Computed values

Hf<sub>2</sub>BiKO<sub>6</sub> (Pmm2, #25), -1.5% uniaxial deformation along [010] / GGA-PBE (remark: doubtful) / directionally averaged hole effective mass (harmonic mean) 1.751 m₀
SrBi<sub>2</sub>Ta<sub>2</sub>O<sub>9</sub> (strontium bismuth tantalate) (I4/mmm, #139), external pressure of 6 GPa / GGA-PBEsol / calculated energy band gap 2.11 eV; vs lab value: SrBi2Ta2O9 (Cmc21) at ambient pressure: band gap = 3.94 eV (photoconductivity)